DFT results

Calculations on monoclinic BaAg2NiF6 in P21/c, monoclinic with r2SCAN+U yield a mean Bader effective charge QB of Ag of 0.76 e, a mean Bader effective charge QB of Ba of 1.70 e, a mean Bader effective charge QB of Ni of 1.49 e and a mean Bader effective charge QB of F of -0.79 e.
With r2SCAN+rVV10, we obtain for orthorhombic CoNbTe2 in Cmce, orthorhombic a mean Bader effective charge QB of Co of -0.19 e, a mean Bader effective charge QB of Nb of 1.12 e and a mean Bader effective charge QB of Te of -0.46 e.
Calculations on hexagonal Pt2Zn4GaAl in P-6m2, hexagonal with r2SCAN yield a mean Bader effective charge QB of Pt of -2.02 e, a mean Bader effective charge QB of Zn of 0.39 e, a mean Bader effective charge QB of Ga of 0.55 e and a mean Bader effective charge QB of Al of 1.92 e.
With r2SCAN+rVV10, we obtain for triclinic C12H16NiO2S8 in P-1, triclinic a mean Bader effective charge QB of Ni of 0.57 e, a mean Bader effective charge QB of H of 0.05 e, a mean Bader effective charge QB of C of 0.04 e, a mean Bader effective charge QB of O of -1.13 e and a mean Bader effective charge QB of S of 0.05 e.
With r2SCAN, we obtain for CaPdSi in P21/c a mean Bader effective charge QB of Ca of 1.39 e, a mean Bader effective charge QB of Pd of -1.10 e and a mean Bader effective charge QB of Si of -0.29 e.
With r2SCAN+U, we obtain for tetragonal RaCe2Mn2O7 in I4/mmm, tetragonal a mean Bader effective charge QB of Ra of 1.60 e, a mean Bader effective charge QB of Ce of 2.15 e, a mean Bader effective charge QB of Mn of 1.73 e and a mean Bader effective charge QB of O of -1.34 e.
With r2SCAN, we obtain for AgZn2WO6 in P21/c a mean Bader effective charge QB of Ag of 1.05 e, a mean Bader effective charge QB of Zn of 1.38 e, a mean Bader effective charge QB of W of 3.14 e and a mean Bader effective charge QB of O of -1.16 e.
With r2SCAN+rVV10, we obtain for tetragonal Tl5In3Se8 in P-42m, tetragonal a mean Bader effective charge QB of Tl of 0.60 e, a mean Bader effective charge QB of In of 1.12 e and a mean Bader effective charge QB of Se of -0.80 e.
Calculations on monoclinic MgRh2Zn2 in C2/m, monoclinic with r2SCAN yield a mean Bader effective charge QB of Mg of 1.60 e, a mean Bader effective charge QB of Rh of -0.92 e and a mean Bader effective charge QB of Zn of 0.12 e.
With r2SCAN+rVV10, we obtain for monoclinic C8H8FNO2 in P21/c, monoclinic a mean Bader effective charge QB of C of 0.31 e, a mean Bader effective charge QB of H of 0.24 e, a mean Bader effective charge QB of O of -1.28 e, a mean Bader effective charge QB of N of -1.18 e and a mean Bader effective charge QB of F of -0.69 e.
Calculations on Zr2Pd3Cu4 in C2/m with r2SCAN yield a mean Bader effective charge QB of Zr of 1.69 e, a mean Bader effective charge QB of Pd of -0.78 e and a mean Bader effective charge QB of Cu of -0.26 e.
With r2SCAN+rVV10, we obtain for trigonal RbNaThBr6 in P-31c, trigonal a mean Bader effective charge QB of Rb of 0.86 e, a mean Bader effective charge QB of Na of 0.88 e, a mean Bader effective charge QB of Th of 2.47 e and a mean Bader effective charge QB of Br of -0.70 e.